Calculated properties

crystal  symmetry  case  functional  remark  result
amorphous InGaZnO4 of low density (5.53 g/cm³)  -  O atom (bonded to 2 In, 1 Ga and 1 Zn; 3.13 Å from the defect) at an O vacancy holding one H (charge +1; as H on metal; the missing O was bonded to 2 In and 1 Zn; nearest metals In at 1.9 Å, In at 2.0 Å, In at 3.2 Å, Zn at 3.4 Å and In at 3.4 Å)  DFT (r2SCAN)  not checked against measurements; a learned potential made the glass; includes a lasting rearrangement of the glass; without the cell's charged background, about 0.2 eV higher per unit of positive charge; with the core hole its sign may differ  initial-state O 1s core-level binding energy shift relative to the O average in the defect-free film 0.32 eV; initial-state oxygen 1s core-electron binding energy minus that of the same atom without the defect -0.32 eV
dissociation of adsorbed TaF4 into TaF3* and F* on Si-terminated TaSi2(10-12)  -  -  harmonic transition-state theory on rev-vdW-DF2  this method missed its lab check on barriers; the barrier may be far too high, as the path may not begin at the reactant's lowest pose  log10 of the forward rate constant in s⁻¹ at 200 °C 5.0; log10 of the forward rate constant in s⁻¹ at 300 °C 6.3; log10 of the forward rate constant in s⁻¹ at 400 °C 7.2; log10 kb (s⁻¹ per site, unit coverages) at 300 °C 8.9
Sn solute at the (10-11)[1-210] symmetrical tilt grain boundary in hcp Ru  -  one solute atom per 0.66 nm²  RPBE  the same calculation in r2SCAN missed its lab check  E_seg at the most favorable segregation site, relative to a substitutional site in bulk Ru (negative if bound) -0.23 eV
near-surface N out-diffusion in Rh(100)  -  1.7 N atoms/nm², from its most stable site 2.15 to 4.3 Å deep to that up to 2.15 Å deep  RPBE + harmonic transition-state theory on rescaled rev-vdW-DF2 geometries and vibrations  -  decadic logarithm of the 200 °C rate coefficient in s⁻¹ -0.6; decadic logarithm of the 300 °C rate coefficient in s⁻¹ 1.7; decadic logarithm of the 400 °C rate coefficient in s⁻¹ 3.4
tetragonal (P42/nmc) HfO2 co-doped with 3.12 at.% Lu and 3.12 at.% Nb (cation basis)  -  stress-free, one quasi-random Hf30LuNbO64 cell  r2SCAN+rVV10  -  effective coordination number around Lu 7.5; average bond distance of Lu to its bonded neighbors 2.263 Å; effective coordination number around Hf 6.6; average bond distance of Hf to its bonded neighbors 2.138 Å; effective coordination number around Nb 4.3; average bond distance of Nb to its bonded neighbors 1.918 Å
gaseous MoCl(CO)2  -  name: dicarbonylchloromolybdenum  B2GP-PLYP-D3(BJ)//ωB97X-D3(BJ)  not checked against measurements; a ground state's spin is unsure  vertical ionisation energy (VIE) 8.53 eV; adiabatic ionisation potential (AIP) 7.87 eV; EA_v 2.19 eV; adiabatic electron affinity Eea 2.69 eV
amorphous oxide of In and Zn in the atomic ratio 1:2  -  In atom (bonded to 6 O; 3.23 Å from the defect) at interstitial H (charge -1; as H on metal; nearest metals Zn at 1.7 Å, Zn at 1.7 Å, Zn at 1.8 Å, Zn at 2.8 Å and In at 3.2 Å)  DFT (r2SCAN)  not checked against measurements; a learned potential made the glass; it may ionize in a larger cell; usually not the lowest form at this charge; without the cell's charged background, about 0.2 eV higher per unit of positive charge; with the core hole its sign may differ  initial-state In 1s core-level binding energy shift relative to the In average in the defect-free film -0.19 eV; initial-state indium 1s core-electron binding energy minus that of the same atom without the defect -0.06 eV
aqueous cleavage of the Al-O bond of Al(OH)2(H2O)-OSi(OH)3 (a cluster model of a silicate of Al) by water  -  3 further explicit waters, in pure water, hydrolysis  ωB97M-V/SMD//B3LYP-D4  this method missed its lab check; the metal has fewer neighbors than in many solids, so may react far more easily than its film; the metal may hold too few waters; ωB97M-V's barriers on metals are below measured ones; forms with a further bridge, which can be much lower, were left out  effective activation Gibbs energy at 25 °C (maximum rise above the lowest preceding minimum, reactants included) 40.7 kJ/mol; log10 of the pseudo-first-order Eyring rate constant per bond in s⁻¹ at 25 °C in pure water 5.7
gas-phase ligand exchange Pt(MeCp)(CH3)3 + AlH(CH3)2 → PtH(MeCp)(CH3)2 + Al(CH3)3  -  -  ωB97X-D3(BJ)  -  ΔSr(T = 298 K, P = 1 bar) -0.4 J/(mol K); change in zero-point energy on reaction 1.5 kJ/mol
the 180° domain wall on (11-20) in wurtzite CuI  -  the armchair inversion boundary  r2SCAN+rVV10  not checked against measurements  polarization difference across the domain wall 53.3 μC/cm²
α-quartz SiO2  P3221  P on Si's site next to interstitial H, charge 0, C1 symmetry, local vibrational mode: the 2nd highest of 6, a bend or wag of H across its bond to P  DFT (r2SCAN)  -  fraction of the mode's kinetic energy localized on the defect's H atom 0.91; fractional contribution to the kinetic energy of the mode from one oxygen atom located 1.60 Å from the defect phosphorus 0.06; angle of the mode eigenvector to the crystallographic c axis at the defect's hydrogen atom 26 °
4H-SiC  -  indium atom occupying a carbon lattice site (In(C)), 4H polytype, hexagonal (h) C site, charge -1, no free-carrier scattering, 1e20 defects/cm³  PBEsol (partly with r2SCAN force constants) + T-matrix and Boltzmann transport  the same calculation in r2SCAN missed its lab check on dopants that give free carriers; from a small supercell, whose images affect the defect strongly  mean phonon-defect scattering rate at 2 THz (mass perturbation only) 1.5 ns⁻¹; mean phonon-defect scattering rate at 3 THz (mass perturbation only) 12 ns⁻¹; mean phonon-defect scattering rate at 4 THz (mass perturbation only) 95 ns⁻¹; mean phonon-defect scattering rate at 6 THz (mass perturbation only) 230 ns⁻¹; mean phonon-defect scattering rate at 8 THz (mass perturbation only) 71 ns⁻¹; mean phonon-defect scattering rate at 12 THz (mass perturbation only) 82 ns⁻¹
the gas-phase reaction AlH2(OH) → AlH2 + OH  -  -  a collision-limit estimate on ωB97M(2)//PBE0-D3(BJ)  not checked against measurements  log10(k∞,max/s⁻¹) at 200 °C -42.6; log10(k∞,max/s⁻¹) at 300 °C -32.1; log10(k∞,max/s⁻¹) at 400 °C -24.8
gallium arsenide GaAs  F-43m, #216  substitutional Mg on the Ga site at the (111) intrinsic stacking fault, charge -1, relative to its site in the bulk on the polar fault's lower-energy side  PBEsol on rescaled r2SCAN geometries (VASP)  not checked against measurements; uncertain by about 0.005 eV from the potential step across the fault  segregation energy in a hexagonally stacked layer 0.4 Å from the fault centre towards the cation face -0.038 eV; E_site (hexagonal stacking, 2.9 Å from the fault midplane toward the anion face) -0.025 eV
elementary step SiCl3CH3* → CH3* + SiCl3* on NiSi(111) with mixed Ni/Si termination  -  -  harmonic transition-state theory on optB88-vdW//rev-vdW-DF2  the same calculation in rev-vdW-DF2 missed its lab check on barriers; only an estimate, as no saddle converged  log10 of the forward rate constant in s⁻¹ at 200 °C -0.7; log10 of the forward rate constant in s⁻¹ at 300 °C 1.4; log10 of the forward rate constant in s⁻¹ at 400 °C 2.8; log10 kb (s⁻¹ per site, unit coverages) at 300 °C -8.6; log10 γ at 300 °C, γ = reaction probability per gas-surface collision -10.2
gaseous Mo(C4H6)(CO)  -  name: (butadiene)(carbonyl)molybdenum  ωB97X-D3(BJ)  -  zero-point energy 2.616 eV
ordinary Ga–O bond in the vicinity of the interface of amorphous Al2O3 on amorphous InGaZn4O7  -  0.3 Å into the amorphous InGaZn4O7 from interface 1, total charge 0, reaction: Ga-O + H2 → Ga-H + H-O  RPBE + transition-state theory with a kT/h prefactor  one path at one site in one model; an end point may not be fully relaxed; the products have a lower arrangement; not checked against measurements  log10(k_rev/s⁻¹) with zero-point energy correction at 125 °C 10.3; log10(k_rev/s⁻¹) with zero-point energy correction at 400 °C 11.6
rock salt AlN with Sc on 27.1% of the cation sites  -  stress-free, one quasi-random Al35Sc13N48 cell  r2SCAN+rVV10  -  cell volume normalised by the number of cation sites 18.26 Å^3
Si4O5N2 on Si(001)  -  O atom (bonded to 2 Si at 1.62 to 1.64 Å with an angle of 123°; 0.4 Å from the defect's centre; 1.4 Å into the amorphous Si4O5N2 from the interface) at an N vacancy (charge 0; spin moment 1 μB; 1.0 Å into the amorphous Si4O5N2 from the interface) in a stack  PBEsol ΔSCF on HSE06 geometries  atoms' shifts narrowly missed their lab check; one small model of the interface; the mean of any spin-split line; atoms move off their sites  O 1s binding energy shift relative to the average inside the defect-free amorphous Si4O5N2 -0.33 eV
wurtzite GaN(0001) capacitor with Ru(0001) electrodes under short-circuit boundary conditions  -  8 cation planes thick, hcp Ru strained to fit the film, abrupt single-domain model  RPBE on r2SCAN+rVV10 geometries  the same calculation in HSE06 missed its lab check; in GaN, electron barriers came out too high and hole barriers too low  electron barrier Φe at the interface with negative bound polarization charge 0.78 eV; Schottky barrier for electrons ΦBn (P toward the contact) 1.31 eV; hole barrier Φh at the interface with negative bound polarization charge 1.22 eV; p-type Schottky barrier with polarisation pointing towards the interface 0.68 eV
gas-phase reaction InCl2(OPh) → InCl2 + OPh  -  -  ωB97M-V//PBE0-D3(BJ)  not checked against measurements  DH_298 (bond dissociation enthalpy) 218.6 kJ/mol; Gibbs energy change on reaction at 298 K and 1 bar 168 kJ/mol; Gibbs energy change on reaction at 500 K and 1 bar 130 kJ/mol; Gibbs energy change on reaction at 700 K and 1 bar 92 kJ/mol
one adsorbed Mo atom at a step along the close-packed direction of Mo(110) with an alternating Mo–W edge  -  -  transition-state theory on PBEsol with r2SCAN+rVV10's prefactor  the same calculation in r2SCAN+rVV10 missed its lab check on barriers; the added element's arrangement is assumed  per-path rate constant for adatom hopping on the terrace at 25 °C 5.4 s⁻¹; per-path rate constant for adatom hopping on the terrace at 100 °C 1100 s⁻¹; per-path rate constant for adatom hopping on the terrace at 250 °C 510000 s⁻¹; per-path rate constant for adatom hopping on the terrace at 400 °C 1.5e+07 s⁻¹
dissociative electron capture by gaseous IrFCl2 to give IrCl2 + F⁻  -  -  B2GP-PLYP-D3(BJ)//ωB97X-D3(BJ)  not checked against measurements  thermochemical onset at 0 K -0.17 eV
aminated m-HfO2(001) (3.8 μ-NH2 and 3.8 μ-OH per nm²)  -  reaction aniline → NHPh* + H* (by N-H scission), 1.06 nm² cell  optB88-vdW//r2SCAN+rVV10  not checked against measurements; the slab has a lower form  reaction energy from the separated reactants to the adsorbed products -0.48 eV
amorphous multicomponent oxide with In, Ga and Zn cations in a mole ratio of 5:1:6  -  O atom (bonded to 2 In and 2 Zn; 2.75 Å from the defect) at interstitial H (charge -1; as H on metal; nearest metals In at 1.9 Å, In at 1.9 Å, In at 2.8 Å, Zn at 3.0 Å and Zn at 3.2 Å)  HSE06 on r2SCAN geometries  such values missed their lab check; a learned potential made the glass; usually not the lowest form at this charge; the sign means little, as η is near 1  C_Q(¹⁷O) 0.83 MHz
β-Si3N4  P63/m  P on Si's site next to a vacancy of N, charge -3, spin 1/2, on the N site with 3 Si at a mean 1.74 Å, about Cs symmetry, nucleus: Si with 4 N at 1.62 to 1.77 Å, 3.41 Å from the atom with the most spin  DD-PBE0 on HSE06 geometries  its atoms moved far from the named sites  ∫(ρ↑ − ρ↓) dV over the atom's Voronoi cell -0.001 electrons
Gd-doped polar orthorhombic HfO2 (Pca2₁) with Gd on 12.5% of cation sites and charge-compensating vacancies on 3.12% of O sites  -  (111) film at +2% biaxial strain, one quasi-random Hf28Gd4O62 cell, single domain, axis 1 the long one and 3 along the polarization as counted from fluorite  DFT (PBEsol)  not checked against measurements  stress-form piezoelectric constant (e31) -1.15 C/m2; stress-form piezoelectric constant (e32) -1.56 C/m2; stress-form piezoelectric constant (e15) -0.12 C/m2; stress-form piezoelectric constant (e24) 1.15 C/m2
B-Ta2O5  C2/c  H on O's site, on the 8f site with 2 Ta neighbours at a mean 1.92 Å  hybrid DFT (HSE06)  a further charge may be stable; this method missed its lab check  q_max (stable charge states) 1 e; lower end of the stable charge-state range 0.00 e
otherwise H-terminated In0.25Ga0.75N(0001)  -  reaction NH2* + H* → NH3(g) (recombinative desorption) at two neighbouring top atoms (Ga-NH2 and Ga-H), H on three top atoms in four, 1.11 nm² cell  transition-state theory on HSE06-D3(BJ)//r2SCAN+rVV10  r2SCAN+rVV10 missed its lab check on barriers; one random arrangement of the alloy; the products lie above the transition state  log₁₀ of the first-order rate constant for barrier crossing at 700 °C, in s⁻¹ 5.8; log₁₀ of the first-order rate constant for barrier crossing at 900 °C, in s⁻¹ 7.0; log₁₀ of the first-order rate constant for barrier crossing at 1100 °C, in s⁻¹ 7.9
homogeneous gas-phase protolytic reaction between SiH3N(CH3)2 and HI producing SiH3I and HN(CH3)2  -  -  ωB97M-V//ωB97X-D3(BJ)  this method missed its lab check on activation energies  relative enthalpy ΔH of the singlet TS in step 2 of 2 at 298 K (separated reactants as zero) -19.5 kJ/mol
w-AlN  -  (0001) film at +2% biaxial strain, single domain  DFT (r2SCAN)  not checked against measurements  substrate-clamped piezoelectric constant d33,f in the out-of-plane direction 5.70 pm/V
H2PO4⁻-mediated Al–N bond scission in the AlN model cluster Al(OH)2(H2O)-NHAl(OH)2(H2O) in water  -  3 further explicit waters, etchant at 1 mol/L, a path on which the metal first binds the new group  ωB97M-V/SMD//B3LYP-D4  this method missed its lab check; the change with temperature is unreliable; the metal has fewer neighbors than in many solids, so may react far more easily than its film; the metal may hold too few waters; ωB97M-V's barriers on metals are below measured ones; forms with a further bridge, which can be much lower, were left out  effective activation Gibbs energy at 80 °C (maximum rise above the lowest preceding minimum, reactants included) 44.3 kJ/mol; lg(k/s⁻¹) per bond from Eyring theory at 80 °C and c(etchant) = 1 mol/L 6.3; effective activation Gibbs energy at 160 °C (maximum rise above the lowest preceding minimum, reactants included) 44.7 kJ/mol; lg(k/s⁻¹) per bond from Eyring theory at 160 °C and c(etchant) = 1 mol/L 7.6